First-principles data

formula & symmetry & method & elastic Debye temperature θ_D [K] \\
\hline
AlIn3P2Sb2 & Pm, monoclinic & MACE-MPA-0 (machine-learned potential) & 239.2 \\
HfIrRhSn & I-4m2 & GGA-PBEsol & 300.1 \\
MnV2 & I4/mmm, tetragonal & GGA-PBEsol & 562.1 \\
AgGaTe4Zn2 & I-42m, tetragonal & SG4 & 200.4 \\
As2Ca2Sr & P-3m1, trigonal & GGA-PBEsol & 264.4 \\
Ca2H2Se & P-3m1, trigonal & BEEF-vdW & 396.9 \\
CsRbNa2S2 & P4mm & SG4 & 206.2 \\
Nb5Pt & C2/m, monoclinic & GGA-PBEsol & 323.8 \\
AsNaOSr2 & P4/mmm, tetragonal & GGA-PBEsol & 358.9 \\
As2CsKMg2 & P4mm, tetragonal & GGA-PBEsol & 220.4 \\
CsKZn2P2 & P-3m1 & GGA-PBEsol & 295.1 \\
BiGaO6Se & P312, trigonal & GGA-PBEsol & 453.2 \\
BaSiZn & P-6m2, hexagonal & HSE06 hybrid DFT & 294.4 \\
BaPbBO3Br & P3 & DFT-LDA & 170.7 \\
ZrSi2O6 & P-31m & GGA-PBEsol & 858.4 \\
ClI5In2KSc & P1, triclinic & GGA-PBEsol & 83.51 \\